DFT results

| Crystal | Symmetry | System | Method | Remark | Formation energy with the Fermi level at midgap [eV] | Lowest-formation-energy charge state at midgap [e] |
|---|---|---|---|---|---|---|
| InAl3P4 | P-43m | I on P's site, an ordered alloy, with the pure elements as reservoirs | r²SCAN with HSE06 band edges | not converged with the cell's size; not checked against measurements | 1.92 | 2 |
| zircon-type ZrSiO4 | - | interstitial C, with the pure elements as reservoirs | rev-vdW-DF2 with HSE06 band edges | a lower state may be missing; not checked against measurements | 6.46 | 0.00 |